First-principles data

* orthorhombic CuHf2Si4 (space group Cmcm), (041) face: PBEsol surface energy 1.95 J/m2
* monoclinic Pt8Sm3Ge3 (space group C2/m): r2SCAN density 14.26 g/cm³, energy above competing phases 36 meV/atom, states at Fermi level 0.36 per eV per atom